DFT results

a-InGaZnO₄, In atom (bonded to 5 O; 3.29 Å from the defect) at an O vacancy (charge +2; the missing O was bonded to 1 In, 2 Ga and 1 Zn; nearest metals Ga at 2.2 Å, Ga at 2.2 Å, In at 2.3 Å, Zn at 2.7 Å and In at 3.3 Å) by r2SCAN (remark: not checked against measurements; a learned potential made the glass; without the cell's charged background, about 0.2 eV higher per unit of positive charge; with the core hole its sign may differ) -> initial-state contribution to the In 1s binding energy shift from the average over In atoms in the defect-free film 0.32 eV, In 1s binding energy shift in the initial-state approximation, relative to the same atom without the defect 0.12 eV
amorphous multicomponent oxide with In, Ga and Zn cations in a mole ratio of 3:2:1, In atom (bonded to 6 O; 3.88 Å from the defect) at an O vacancy (charge 0; the missing O was bonded to 2 In and 2 Ga; nearest metals In at 1.9 Å, Ga at 2.2 Å, In at 2.3 Å, Ga at 2.4 Å and In at 2.9 Å) by r2SCAN (remark: not checked against measurements; a learned potential made the glass; with the core hole its sign may differ) -> initial-state contribution to the In 1s binding energy shift from the average over In atoms in the defect-free film -0.23 eV, In 1s binding energy shift in the initial-state approximation, relative to the same atom without the defect 0.10 eV
a-In-Ga-O (cation ratio In:Ga = 3:1), In atom (bonded to 6 O; 3.82 Å from the defect) at an O vacancy holding one H (charge +1; as H on metal; the missing O was bonded to 2 In and 2 Ga; nearest metals Ga at 2.0 Å, In at 2.1 Å, Ga at 2.3 Å, In at 2.7 Å and Ga at 3.3 Å) by r2SCAN (remark: not checked against measurements; a learned potential made the glass; without the cell's charged background, about 0.2 eV higher per unit of positive charge; with the core hole its sign may differ) -> initial-state contribution to the In 1s binding energy shift from the average over In atoms in the defect-free film -0.08 eV, In 1s binding energy shift in the initial-state approximation, relative to the same atom without the defect 0.13 eV
a-In₂O₃, In atom (bonded to 4 O; to 5 O without the defect; 2.39 Å from the defect) at an O vacancy holding one H (charge +1; as H on metal; the missing O was bonded to 3 In; nearest metals In at 1.9 Å, In at 2.3 Å, In at 2.4 Å, In at 3.4 Å and In at 4.0 Å) by r2SCAN (remark: not checked against measurements; a learned potential made the glass; without the cell's charged background, about 0.2 eV higher per unit of positive charge; with the core hole its sign may differ) -> initial-state contribution to the In 1s binding energy shift from the average over In atoms in the defect-free film 0.30 eV, In 1s binding energy shift in the initial-state approximation, relative to the same atom without the defect 0.56 eV
a-In-Zn-O (cation ratio In:Zn = 1:1), In atom (bonded to 6 O; to 5 O without the defect; 3.50 Å from the defect) at interstitial H (charge -1; as H on metal; nearest metals In at 1.8 Å, Zn at 2.3 Å, Zn at 2.6 Å, Zn at 2.7 Å and In at 3.2 Å) by r2SCAN (remark: not checked against measurements; a learned potential made the glass; usually not the lowest form at this charge; without the cell's charged background, about 0.2 eV higher per unit of positive charge; with the core hole its sign may differ) -> initial-state contribution to the In 1s binding energy shift from the average over In atoms in the defect-free film 0.11 eV, In 1s binding energy shift in the initial-state approximation, relative to the same atom without the defect -0.07 eV
amorphous multicomponent oxide with In, Ga and Zn cations in a mole ratio of 2:1:1, In atom (bonded to 6 O; 2.84 Å from the defect) at interstitial H (charge +1; as a hydroxyl; nearest metals In at 2.6 Å, Ga at 2.6 Å, In at 2.7 Å, Ga at 2.8 Å and In at 2.8 Å) by r2SCAN (remark: not checked against measurements; a learned potential made the glass; without the cell's charged background, about 0.2 eV higher per unit of positive charge; with the core hole its sign may differ) -> initial-state contribution to the In 1s binding energy shift from the average over In atoms in the defect-free film -0.33 eV, In 1s binding energy shift in the initial-state approximation, relative to the same atom without the defect 0.04 eV